According to DFT (LDA), neutral antisite Cu on the Al sublattice in Al2CoCu in P4/mmm (calculated in a cell of 32 atoms) has a density of states within about 0.4 eV of the Fermi energy of 0.488 states/eV per atom, a cell spin magnetic moment of 0.001 μ_B and a maximum site-projected spin moment of 0.001 μ_B.

According to DFT-PBE, an I dopant on a Te site in NiAs-type zirconium monotelluride in P63/mmc (1 in every 18 substituted) has a density of states within about 0.4 eV of the Fermi energy of 0.481 states/eV per atom.

At the DFT-PBEsol level, AlC2TaTi2 in P63/mmc shows a density of states within about 0.4 eV of the Fermi energy of 0.346 states/eV per atom.

At the r2SCAN+SOC level, a vanadium dopant on a W site (next to 2 Ge and 8 Si) in Ge2MoSi4W2 in Fmm2 (1 in every 6 substituted) shows a density of states within about 0.4 eV of the Fermi energy of 0.209 states/eV per atom.

At the DFT-PBE level, a neutral vacant Te site (site 3 of 3) in SeTe3WZr in P3m1 (calculated in a cell of 24 atoms) shows a density of states within about 0.4 eV of the Fermi energy of 0.483 states/eV per atom.

At the DFT-PBE level, Pt substituting for Cu in NbCu2 in Fd-3m (1 in 16) shows a density of states within about 0.4 eV of the Fermi energy of 1.217 states/eV per atom.

According to DFT (LDA), AsFeRe in P-62m has a density of states within about 0.4 eV of the Fermi energy of 0.840 states/eV per atom, an electron spin polarization in an energy window around EF of 2.24 % and a maximum site-projected spin moment of 0.292 μ_B.

According to rev-vdW-DF2, neutral antisite Ti on the Mo sublattice (site 1 of 2) in Mo2Te8TiW in P3m1 (calculated in a cell of 36 atoms) has a density of states within about 0.4 eV of the Fermi energy of 0.461 states/eV per atom.

According to r2SCAN+rVV10, an Au dopant on a Ni site (next to 4 Fe, 4 Ni and 4 Pt) in Fe2MnNi5Pt4 in P4mm (20% Au doping) has a density of states within about 0.4 eV of the Fermi energy of 0.615 states/eV per atom, an electron spin polarization in an energy window around EF of -46.46 %, a cell spin magnetic moment of 15.16 μ_B and a maximum site-projected spin moment of 3.830 μ_B.

At the DFT (r2SCAN) level, BaCaAl4 in Pmmm shows a density of states within about 0.4 eV of the Fermi energy of 0.562 states/eV per atom.

At the DFT-PBE level, a Mn dopant on an In site in rock-salt indium(III) nitride (1 in every 16 substituted) shows a density of states within about 0.4 eV of the Fermi energy of 0.096 states/eV per atom, an electron spin polarization in an energy window around EF of 83.34 %, a cell spin magnetic moment of 3.949 μ_B and a maximum site-projected spin moment of 3.751 μ_B.

According to PBE+D3(BJ), Se4TaW in Pmmn (remark: doubtful) has a density of states within about 0.4 eV of the Fermi energy of 0.452 states/eV per atom.

According to DFT-PBE, GeHf2Si in Pmmm has a density of states within about 0.4 eV of the Fermi energy of 0.476 states/eV per atom.

At the PW91 level, B-phase vanadium dioxide shows a density of states within about 0.4 eV of the Fermi energy of 0.448 states/eV per atom, an electron spin polarization in an energy window around EF of 82.56 % and a maximum site-projected spin moment of 1.153 μ_B.

At the r2SCAN+rVV10 level, N2TiZr in P4/mmm shows a density of states within about 0.4 eV of the Fermi energy of 0.418 states/eV per atom.

At the revPBE level, IrPt3Ge2Si2 in Pm shows a density of states within about 0.4 eV of the Fermi energy of 0.264 states/eV per atom.

At the WC level, Zr3Cu3PdSi2 in P-62m shows a density of states within about 0.4 eV of the Fermi energy of 0.496 states/eV per atom.

At the DFT-PBE level, Ti substituting for Hf in HfRh3 in Pm-3m (1 in 8) shows a density of states within about 0.4 eV of the Fermi energy of 0.907 states/eV per atom.

At the DFT-PBEsol level, a neutral vacant O site (next to 4 Cd and 2 Zn) in CdO2Zn in P4/mmm (calculated in a cell of 32 atoms) (remark: doubtful: the average over energy may be far from the value at the Fermi level itself, and can even change the other way) shows a density of states within about 0.4 eV of the Fermi energy of 0.030 states/eV per atom.

According to DFT-PBEsol, a neutral O interstitial in Sn2Si3 in Cm (30-atom cell) has a density of states within about 0.4 eV of the Fermi energy of 0.194 states/eV per atom.

At the DFT (r2SCAN) level, a Zn dopant on a Cu site (16-fold site) in AuBe5-type Cu5Lu (1 in every 20 substituted) shows a density of states within about 0.4 eV of the Fermi energy of 0.458 states/eV per atom.

At the DFT (r2SCAN) level, CdPbTi2 in I4/mmm shows a density of states within about 0.4 eV of the Fermi energy of 0.794 states/eV per atom.

According to DFT (r2SCAN), a Ta dopant on a vanadium site in Cu3Au-type Pt3V (1 in every 8 substituted) has a density of states within about 0.4 eV of the Fermi energy of 0.761 states/eV per atom, an electron spin polarization in an energy window around EF of 60.59 %, a cell spin magnetic moment of 10.35 μ_B and a maximum site-projected spin moment of 1.789 μ_B.

According to DFT-PBE, an As dopant on a Si site (10-fold site) in CoNiSi4 in R-3m (6.25% As doping) has a density of states within about 0.4 eV of the Fermi energy of 0.197 states/eV per atom.

At the DFT (LDA) level, a neutral vacant Al site (next to 8 Al and 4 Ta) in Al5Ta3 in P4/mmm (calculated in a cell of 32 atoms) shows a density of states within about 0.4 eV of the Fermi energy of 0.413 states/eV per atom.

According to r2SCAN+rVV10, kotulskite (palladium monotelluride) in P63/mmc has a density of states within about 0.4 eV of the Fermi energy of 0.493 states/eV per atom.

At the DFT (LDA) level, a neutral vacant In site in AlC2InTi4 in P-6m2 (calculated in a cell of 32 atoms) shows a density of states within about 0.4 eV of the Fermi energy of 0.490 states/eV per atom.

According to optB88-vdW, a neutral Sn interstitial in Li3Ag3Sn2 in Pmm2 (under -1% of biaxial strain in the (001) plane (on the ordered crystal's own axes), 32-atom cell) has a density of states within about 0.4 eV of the Fermi energy of 0.243 states/eV per atom.

At the DFT-PBEsol level, Al3Th in P63/mmc shows a density of states within about 0.4 eV of the Fermi energy of 0.514 states/eV per atom.

According to DFT (r2SCAN), As2BaCuZn in I-4m2 has a density of states within about 0.4 eV of the Fermi energy of 0.399 states/eV per atom.

According to DFT-PBE, a Si dopant on an Al site (next to 4 Ag and 8 Al) in AgAl3 in P4/mmm (biaxial ε∥ = -1% on (001), 8.33% Si) has a density of states within about 0.4 eV of the Fermi energy of 0.357 states/eV per atom.

At the DFT-PBEsol level, Ti2Rh in I4/mcm shows a density of states within about 0.4 eV of the Fermi energy of 1.528 states/eV per atom.